Within r²SCAN, Ag2GeSSe2 in #36 is found to have a cell volume per atom of 24.4 Å3/atom.
Within r²SCAN, ordered Hf0.5Zr0.5CoNiZn in #115 is found to have a cell volume per atom of 13.5 Å3/atom.